Simulation summary

According to HSE06 on r²SCAN geometries, a Zn atom (neighbours O at 1.94, 1.96 and 1.97 Å; H at 1.63 Å; nearest metal Zn at 2.73 Å; 1.63 Å from the defect) at interstitial H (charge -1; as H on metal; nearest metals Zn at 1.6 Å, Zn at 1.6 Å, Zn at 2.6 Å, Zn at 2.7 Å and Zn at 2.9 Å) in amorphous indium zinc oxide with an atomic In:Zn ratio of 1:5 (remark: such values missed their lab check; a learned potential made the glass; the structure isn't a minimum in HSE06; usually not the lowest form at this charge; includes a lasting rearrangement of the glass) has a ⁶⁷Zn quadrupole coupling constant (C_Q) of 20.5 MHz and an asymmetry ηQ of the quadrupole coupling tensor of 0.72.
At the B2GP-PLYP-D3(BJ)//ωB97X-D3(BJ) level, the electron-induced cleavage of a free Cr(CO)5(OH2) molecule into neutral Cr(CO)4(OH2), the CO⁺ fragment ion and 2 outgoing electrons (remark: not checked against measurements) shows a thermochemical reaction threshold ΔE(0 K) of 15.51 eV.
According to r2SCAN, Be diffusion by exchange with a vacancy in cubic Mo [Im-3m, cubic] (substituting for Mo, as a complex with a vacant Mo site) (remark: not checked against measurements) has a migration energy for three-dimensional diffusion of 1.28 eV, a highest saddle-point energy for solute jumps, relative to the most stable solute–vacancy pair of 0.51 eV and an Eb(solute–vacancy), with Eb > 0 for attraction of -0.01 eV.
According to DD-r²SCAN + one-dimensional multiphonon theory with HSE06 coupling, a substitutional Pd atom (Pd_Ge) in diamond-cubic Ge (total spin moment of 1 μB in the -1 charge state and 0 μB in the -2 charge state) (remark: the spin is unsure; the carrier changes its orbital on the way; from an extrapolated curve; other routes probably dominate; such values missed their lab check badly, and real capture can be far faster) has a σp (direct multiphonon, 300 K, q = -2) of 3.6e-21 cm².
At the r²SCAN+rVV10 level, the reaction O-AlH2(NEtMe2)* + NH3 → O-AlH(NH2)(NEtMe2)* + H2 (co-reactant's ligand exchange; following O-H* + AlH3(NEtMe2) → O-AlH2(NEtMe2)* + H2; the grafted Al is bonded to one O of the surface) on hydroxylated α-cristobalite SiO2(101) (single silanols, 4.9 OH/nm²) (1.63 nm² surface cell) shows a calculated HOMO–LUMO gap of the thin slab before reaction (including surface states) of 5.65 eV, a calculated energy gap of the thin slab including surface states at the reaction's saddle point of 5.62 eV and a calculated thin-slab band gap with surface states for the product surface after any gaseous product has desorbed of 5.36 eV.
At the HSE06 level, the AsGaIn≡As• defect near the interface of Al2O3 on As-ended In0.5Ga0.5As(001) (1.3 Å into the In0.5Ga0.5As from interface 1, the upper As-terminated (001) face of In0.5Ga0.5As against Al2O3, total charge 0, reaction: As-H → bare As + H on a nearby anion) (remark: one path at one site in one model; not checked against measurements) shows an energy barrier from the initial state to the transition state of 1.87 eV.
According to ωB97M-V/SMD//B3LYP-D4, Si-Si bond cleavage in Si(OH)3-SiH(SiH3)2 (a cluster model of silicon) by OH⁻ in aqueous solution (1 M etchant, 3 more waters treated explicitly, associative channel) (remark: this method missed its lab check) has a ΔE_elec of the product complex vs. separated reactants of -181.1 kJ mol⁻¹.
At the HSE06 level, Cl on N's site beside Cl on N's site in free-standing monolayer h-BN (remark: such sites, shapes and spins missed their lab check) shows a net spin polarization N_↑ − N_↓ in the +2 charge state of 0.0 μ_B, a net spin polarization N_↑ − N_↓ in the +1 charge state of 1 μ_B, a net spin polarization N_↑ − N_↓ in the 0 charge state of 0.0 μ_B, a net spin polarization N_↑ − N_↓ in the -1 charge state of 1 μ_B and a net spin polarization N_↑ − N_↓ in the -2 charge state of 0.0 μ_B.